Simulation summary

Within PBEsol, a (10-10)-oriented film of InTi3 (about 10 Å thick, with Bi for the outermost In) is found to have a mean nearest-neighbor separation of 2.791 angstrom, a thickness t measured between outermost atomic centres of 8.934 angstrom and a distance from a substituent to the closest unsubstituted atom of the slab of 2.964 angstrom.

The (101) facet of Ru3TaSi2 (P4/mmm, no. 123) (11.1 Å film) was studied in r2SCAN, where its mean nearest-neighbor separation equals 2.462 angstrom, its separation of the film's two opposite outermost atomic planes equals 9.872 angstrom and its closest atom–atom distance equals 2.401 angstrom.

Within r²SCAN+D3(BJ), a sheet of Sc2Sb2Se3Te3 (Cm) (3 layers) is found to have a mean nearest-neighbor separation of 2.817 angstrom, a thickness t measured between outermost atomic centres of 26.90 angstrom and an average interlayer spacing of 9.947 angstrom.

The (010) facet of NiPd2Te2 (Ibam, no. 72) (11.3 Å film) was studied in r2SCAN, where its mean nearest-neighbor separation equals 2.590 angstrom, its separation of the film's two opposite outermost atomic planes equals 9.115 angstrom and its closest atom–atom distance equals 2.530 angstrom.

Within r2SCAN, the (100) surface of Fe3PtNi3 (I4mm) (6.4 Å film) is found to have a mean nearest-neighbor separation of 2.422 angstrom and a closest atom–atom distance of 2.329 angstrom.

The (101) surface of AuAl (I4/mcm) (10.5 Å film) was studied in r2SCAN, where its mean nearest-neighbor separation equals 2.508 angstrom, its separation of the film's two opposite outermost atomic planes equals 9.375 angstrom and its closest atom–atom distance equals 2.472 angstrom.

A (100)-oriented film of CoIr3 (about 8 Å thick, with Fe for the outermost Co) was studied in PBEsol, where its mean nearest-neighbor separation equals 2.577 angstrom, its thickness t measured between outermost atomic centres equals 5.569 angstrom and its distance from a substituent to the closest unsubstituted atom of the slab equals 2.595 angstrom.

The (001) facet of NiTa (P4/nmm, no. 129) (17.3 Å film) was studied in r2SCAN, where its mean nearest-neighbor separation equals 2.545 angstrom, its separation of the film's two opposite outermost atomic planes equals 15.31 angstrom and its closest atom–atom distance equals 2.510 angstrom.

The (010) surface of HfZr2Rh3 (Immm) (8.7 Å film) was studied in r2SCAN, where its mean nearest-neighbor separation equals 2.654 angstrom, its separation of the film's two opposite outermost atomic planes equals 6.485 angstrom and its closest atom–atom distance equals 2.629 angstrom.

The (101) facet of ordered CoGa0.8Al0.2 (P4/mmm, no. 123) (5.6 Å film) was studied in PBEsol, where its mean nearest-neighbor separation equals 2.389 angstrom, its separation of the film's two opposite outermost atomic planes equals 5.083 angstrom and its closest atom–atom distance equals 2.345 angstrom.

Within PBEsol, the (100) facet of Mn2ZrP2 (I4/mmm, no. 139) (7.6 Å film) (remark: doubtful) is found to have a mean nearest-neighbor separation of 2.300 angstrom, a separation of the film's two opposite outermost atomic planes of 5.876 angstrom and a closest atom–atom distance of 2.152 angstrom.

Within r2SCAN, the (11-20) surface of TaCrAlC (P-6m2) (4.5 Å film) (remark: doubtful: the cell's symmetry or starting geometry may have kept it from a lower structure) is found to have a mean nearest-neighbor separation of 2.143 angstrom, a separation of the film's two opposite outermost atomic planes of 2.964 angstrom and a closest atom–atom distance of 1.901 angstrom.

The (100) facet of Ni2RhFe (I4/mmm, no. 139) (3.6 Å film) was studied in PBEsol, where its mean nearest-neighbor separation equals 2.402 angstrom, its separation of the film's two opposite outermost atomic planes equals 1.745 angstrom and its closest atom–atom distance equals 2.375 angstrom.

Within PBEsol, the (100) facet of CoIr2Ru (I4/mmm, no. 139) (7.5 Å film) (remark: doubtful) is found to have a mean nearest-neighbor separation of 2.538 angstrom, a separation of the film's two opposite outermost atomic planes of 5.484 angstrom and a closest atom–atom distance of 2.503 angstrom.

The (010) surface of Cs2AgCuO4 (Amm2) (13.0 Å film) was studied in HSE06, where its mean nearest-neighbor separation equals 2.109 angstrom, its separation of the film's two opposite outermost atomic planes equals 10.61 angstrom and its closest atom–atom distance equals 1.820 angstrom.

Within PBEsol, the (11-20) surface of CrTiHfN3 (P3m1) (9.2 Å film) (remark: not the ground state) is found to have a mean nearest-neighbor separation of 2.026 angstrom, a separation of the film's two opposite outermost atomic planes of 7.748 angstrom and a closest atom–atom distance of 1.910 angstrom.

Within r2SCAN, the (0001) facet of Fe3Mn (P6_3/mmc, no. 194) (7.8 Å film) is found to have a mean nearest-neighbor separation of 2.531 angstrom, a separation of the film's two opposite outermost atomic planes of 6.899 angstrom and a closest atom–atom distance of 2.495 angstrom.

The (010) surface of NbCrTe5 (P21/m) (5.7 Å film) was studied in PBEsol, where its mean nearest-neighbor separation equals 2.667 angstrom, its separation of the film's two opposite outermost atomic planes equals 4.955 angstrom and its closest atom–atom distance equals 2.549 angstrom.

The (110) facet of SnPb3S2Se2 (P4/mmm, no. 123) (8.9 Å film) was studied in r2SCAN, where its mean nearest-neighbor separation equals 2.903 angstrom, its separation of the film's two opposite outermost atomic planes equals 6.000 angstrom and its closest atom–atom distance equals 2.850 angstrom.

Within PBEsol, the (110) facet of ZnIr2Cr (P4/mmm, no. 123) (3.8 Å film) is found to have a mean nearest-neighbor separation of 2.452 angstrom, a separation of the film's two opposite outermost atomic planes of 2.165 angstrom and a closest atom–atom distance of 2.379 angstrom.

The (11-20) facet of NiSr2Ge (R3m, no. 160) (8.4 Å film) was studied in r2SCAN, where its mean nearest-neighbor separation equals 2.681 angstrom, its separation of the film's two opposite outermost atomic planes equals 6.389 angstrom and its closest atom–atom distance equals 2.311 angstrom.

The (110) facet of Zn2AgPd (P4/mmm, no. 123) (8.0 Å film) was studied in PBEsol, where its mean nearest-neighbor separation equals 2.610 angstrom, its separation of the film's two opposite outermost atomic planes equals 6.090 angstrom and its closest atom–atom distance equals 2.542 angstrom.

Within r2SCAN, the (111) facet of In8Ag3Au (Pm-3m, no. 221) (3.8 Å film) is found to have a mean nearest-neighbor separation of 2.786 angstrom, a separation of the film's two opposite outermost atomic planes of 1.486 angstrom and a closest atom–atom distance of 2.785 angstrom.

The (110) facet of ordered PdIn0.5Ga0.5 (P4/mmm, no. 123) (10.9 Å film) was studied in r2SCAN, where its mean nearest-neighbor separation equals 2.632 angstrom, its separation of the film's two opposite outermost atomic planes equals 9.161 angstrom and its closest atom–atom distance equals 2.533 angstrom.

The (100) facet of Pt8Hf (I4/mmm, no. 139) (16.8 Å film) was studied in r2SCAN, where its mean nearest-neighbor separation equals 2.747 angstrom, its separation of the film's two opposite outermost atomic planes equals 15.35 angstrom and its closest atom–atom distance equals 2.718 angstrom.

Within HSE06, the (010) surface of Rb2SrSn2Se4 (C2/m) (8.4 Å film) is found to have a mean nearest-neighbor separation of 2.765 angstrom, a separation of the film's two opposite outermost atomic planes of 7.974 angstrom and a closest atom–atom distance of 2.526 angstrom.

The (110) facet of GaZr3N (Cmcm, no. 63) (9.7 Å film) was studied in r2SCAN, where its mean nearest-neighbor separation equals 2.315 angstrom, its separation of the film's two opposite outermost atomic planes equals 8.508 angstrom and its closest atom–atom distance equals 2.071 angstrom.

A (100) film of KCuO2 (about 9 Å thick, with Cs for the outermost K) was studied in PBEsol, where its mean nearest-neighbor separation equals 2.030 angstrom, its thickness t measured between outermost atomic centres equals 7.522 angstrom and its distance from a substituent to the closest unsubstituted atom of the slab equals 2.698 angstrom.

Within r2SCAN, the (10-10) facet of Cu3Ir (P6_3/mmc, no. 194) (13.4 Å film) is found to have a mean nearest-neighbor separation of 2.502 angstrom, a separation of the film's two opposite outermost atomic planes of 11.64 angstrom and a closest atom–atom distance of 2.464 angstrom.

Within r2SCAN, the (110) facet of Ag2W5 (C2/m, no. 12) (4.4 Å film) is found to have a mean nearest-neighbor separation of 2.518 angstrom, a separation of the film's two opposite outermost atomic planes of 3.094 angstrom and a closest atom–atom distance of 2.387 angstrom.

The (100) facet of Ti6CN3 (P2_1/m, no. 11) (8.0 Å film) was studied in r2SCAN, where its mean nearest-neighbor separation equals 2.022 angstrom, its separation of the film's two opposite outermost atomic planes equals 7.060 angstrom and its closest atom–atom distance equals 1.936 angstrom.

Within HSE06, the (010) facet of SnAg2RaS4 (I222, no. 23) (3.6 Å film) is found to have a mean nearest-neighbor separation of 2.496 angstrom, a separation of the film's two opposite outermost atomic planes of 2.499 angstrom and a closest atom–atom distance of 2.381 angstrom.